{"formula": "Cl_i in the Mo(110)-electrode/amorphous SiO2/Mo(110)-electrode stack with 1.8 nm⁻² of excess O", "case": "1.9 Å from the electrode's outer plane at interface 1, 8.9×10¹³ per cm²", "xc": "r2SCAN", "remark": "one site in one model", "number of Bader electrons that the electrode gains from the defect": -0.55, "length of the Cl atom's shortest bond, to Mo [Å]": 2.45, "Bader charge of the Cl atom [e]": -0.60}
{"formula": "single missing O atom in a stack of amorphous SiO2 between two TaN(001) electrodes with 4.0 further O atoms per nm²", "case": "3.9 Å from the electrode's outer plane at interface 2, in the amorphous SiO2, at a site bonded to 2 Si, 8.0×10¹³ per cm²", "xc": "r2SCAN", "remark": "one site in one model; unstable Bader basins", "number of Bader electrons that the electrode gains from the defect": -0.02}
{"formula": "F_O substitution in the TaN(001)/amorphous Al2O3/TaN(001) sandwich containing 4.8 extra O per nm²", "case": "2.1 Å from the electrode's outer plane at interface 1, at a site bonded to 2 Al + 1 Ta, 8.0×10¹³ per cm²", "xc": "PBEsol", "remark": "one site in one model", "number of Bader electrons that the electrode gains from the defect": 0.38, "Bader charge of the F atom [e]": -0.87}
{"formula": "N_i in the W(110)-electrode/amorphous HfO2/W(110)-electrode stack with 6.2 nm⁻² of excess O", "case": "1.3 Å from the electrode's outer plane at interface 1, 8.8×10¹³ per cm²", "xc": "LAK", "remark": "one site in one model", "number of Bader electrons that the electrode gains from the defect": -1.42, "Bader charge of the N atom [e]": -1.71}
{"formula": "Al_Si in an amorphous-SiO2 stack between W(110) electrodes carrying 1.8×10¹⁴ additional O per cm²", "case": "3.0 Å from the electrode's outer plane at interface 1, in the amorphous SiO2, at a site bonded to 4 O, 8.8×10¹³ per cm²", "xc": "LAK", "remark": "one site in one model; includes another atom's leaving its site", "number of Bader electrons that the electrode gains from the defect": -0.56, "Bader charge of the Al atom [e]": 2.60}
{"formula": "interstitial O in a stack of monoclinic HfO2(010) between Mo(110) electrodes with 5.6 more O per nm²", "case": "1.5 Å from the electrode's outer plane at interface 2, 9.4×10¹³ per cm²", "xc": "LAK", "remark": "one site in one model", "number of Bader electrons that the electrode gains from the defect": -0.97, "Bader charge of the O atom [e]": -1.24}
{"formula": "C_O in an amorphous-HfO2 stack with TaN(001) electrodes on both sides", "case": "2.1 Å from the electrode's outer plane at interface 1, at a site bonded to 3 Hf + 1 Ta, 8.0×10¹³ per cm²", "xc": "PBEsol", "remark": "one site in one model", "number of Bader electrons that the electrode gains from the defect": 0.00, "Bader charge of the C atom [e]": -1.74}
{"formula": "Al_Zr substitutional defect in the TiN(001)/m-ZrO2(010)/TiN(001) heterostructure with 5.5 O/nm² in excess", "case": "3.4 Å from the electrode's outer plane at interface 1, in the monoclinic ZrO2, at a site bonded to 7 O, 9.2×10¹³ per cm²", "xc": "PBEsol", "remark": "one site in one model; the defect moves or rebonds away from this site", "number of Bader electrons that the electrode gains from the defect": -0.34, "Bader charge of the Al atom [e]": 2.53}
{"formula": "an O vacancy in a stack of orthorhombic Hf0.5Zr0.5O2 between W(001) electrodes", "case": "1.9 Å from the electrode's outer plane at interface 2, at a site bonded to 1 W + 2 Zr, 7.5×10¹³ per cm²", "xc": "HSE06", "remark": "one site in one model", "number of Bader electrons that the electrode gains from the defect": 0.57}
{"formula": "interstitial H in a stack of amorphous Ta2O5 sandwiched between TiN(001) electrodes", "case": "1.1 Å from the electrode's outer plane at interface 1, 8.6×10¹³ per cm²", "xc": "PBEsol", "remark": "one site in one model", "number of Bader electrons that the electrode gains from the defect": 0.34, "Bader charge of the H atom [e]": 0.42}
{"formula": "N on O's site in a stack of amorphous HfO2 and amorphous SiO2 between TiN(001) electrodes with 1.7 more O per nm²", "case": "10.5 Å from the electrode's outer plane at interface 1 (with the amorphous HfO2) and 1.7 Å from the boundary between the oxides, in the amorphous HfO2, at a site bonded to 3 Hf, 8.6×10¹³ per cm²", "xc": "HSE06", "remark": "one site in one model", "number of Bader electrons that the electrode gains from the defect": -0.52, "length of the N atom's shortest bond, to Hf [Å]": 2.05, "Bader charge of the N atom [e]": -1.76}
{"formula": "an O vacancy in a stack of orthorhombic Hf0.5Zr0.5O2 between TiN(111) electrodes", "case": "4.4 Å from the electrode's outer plane at interface 1, in the orthorhombic Hf0.5Zr0.5O2, at a site bonded to 2 Hf + 1 Zr, 6.3×10¹³ per cm²", "xc": "LAK", "remark": "one site in one model", "number of Bader electrons that the electrode gains from the defect": 0.02}
{"formula": "oxygen vacancy defect in an amorphous SiO2 capacitor with top and bottom Pt(111) electrodes", "case": "3.8 Å from the electrode's outer plane at interface 1, in the amorphous SiO2, at a site bonded to 2 Si, 9.9×10¹³ per cm²", "xc": "HSE06", "remark": "one site in one model; run without spin", "number of Bader electrons that the electrode gains from the defect": 0.00, "shortest distance across the vacancy, Si-Si [Å]": 2.40}
{"formula": "La_Hf in an amorphous-HfO2 stack between TiN(001) electrodes carrying 5.2×10¹⁴ additional O per cm²", "case": "2.9 Å from the electrode's outer plane at interface 1, at a site bonded to 1 N + 7 O, 8.6×10¹³ per cm²", "xc": "PBEsol", "remark": "one site in one model", "number of Bader electrons that the electrode gains from the defect": -0.37, "Bader charge of the La atom [e]": 2.10}
{"formula": "lanthanum on hafnium's site in a stack of monoclinic HfO2(001) sandwiched between Ti3AlC(001) electrodes", "case": "2.8 Å from the electrode's outer plane at interface 1, at a site bonded to 6 O, 7.5×10¹³ per cm²", "xc": "r2SCAN", "remark": "one site in one model", "number of Bader electrons that the electrode gains from the defect": -0.06, "length of the La atom's shortest bond, to O [Å]": 2.28, "Bader charge of the La atom [e]": 2.05}
{"formula": "O_i defect in an MIM stack, Pt(111)/a-Al2O3/Pt(111)", "case": "1.5 Å from the electrode's outer plane at interface 2, 9.9×10¹³ per cm²", "xc": "HSE06", "remark": "one site in one model; run without spin", "number of Bader electrons that the electrode gains from the defect": -1.05, "Bader charge of the O atom [e]": -1.17}
{"formula": "interstitial F in a TiN(001)/a-SiO2/TiN(001) stack with an excess of 1.7 O per nm²", "case": "2.0 Å from the electrode's outer plane at interface 1, 8.6×10¹³ per cm²", "xc": "PBEsol", "remark": "one site in one model", "number of Bader electrons that the electrode gains from the defect": -0.68, "Bader charge of the F atom [e]": -0.82}
{"formula": "O vacancy in a TiN(001)/amorphous Al2O3/TiN(001) stack", "case": "6.8 Å from the electrode's outer plane at interface 2, in the amorphous Al2O3, at a site bonded to 3 Al, 8.6×10¹³ per cm²", "xc": "LAK", "remark": "one site in one model; unstable Bader basins", "number of Bader electrons that the electrode gains from the defect": 0.01}
{"formula": "H_i defect in an MIM stack, Ru(0001)/a-Al2O3/Ru(0001)", "case": "1.1 Å from the electrode's outer plane at interface 1, 10.5×10¹³ per cm²", "xc": "LAK", "remark": "one site in one model", "number of Bader electrons that the electrode gains from the defect": -0.33, "Bader charge of the H atom [e]": -0.35}
{"formula": "N doping on the O site in an amorphous HfO2 capacitor stack with Pt(111) electrodes on both sides", "case": "0.9 Å from the electrode's outer plane at interface 1, at a site bonded to 2 Hf + 1 Pt, 9.9×10¹³ per cm²", "xc": "HSE06", "remark": "one site in one model; the defect moves or rebonds away from this site; run without spin", "number of Bader electrons that the electrode gains from the defect": -0.05, "Bader charge of the N atom [e]": -0.91}
{"formula": "Y on Al's site in a stack of amorphous Al2O3 between Mo(110) electrodes", "case": "2.7 Å from the electrode's outer plane at interface 1, at a site bonded to 4 O, 8.9×10¹³ per cm²", "xc": "r2SCAN", "remark": "one site in one model", "number of Bader electrons that the electrode gains from the defect": -0.28, "length of the Y atom's shortest bond, to O [Å]": 2.16, "Bader charge of the Y atom [e]": 2.17}
{"formula": "an O vacancy in a stack of amorphous Al2O3 between W(110) electrodes", "case": "1.3 Å from the electrode's outer plane at interface 2, at a site bonded to 1 Al + 3 W, 8.8×10¹³ per cm²", "xc": "PBEsol", "remark": "one site in one model", "number of Bader electrons that the electrode gains from the defect": 0.95}
{"formula": "H_i defect in an MIM stack, Ru(0001)/a-HfO2/Ru(0001)", "case": "1.1 Å from the electrode's outer plane at interface 1, 10.5×10¹³ per cm²", "xc": "r2SCAN", "remark": "one site in one model", "number of Bader electrons that the electrode gains from the defect": -0.24, "length of the H atom's shortest bond, to Ru [Å]": 1.84, "Bader charge of the H atom [e]": -0.26}